Task: estimate the LDA result for Sc10Sb5As3Se2 in Pm (remark: doubtful: it includes the strain energy of another functional's geometry).
Answer: mixing enthalpy with respect to I4/m Sc5Sb4Se and I4/m Sc5As4Se 24.09 meV/atom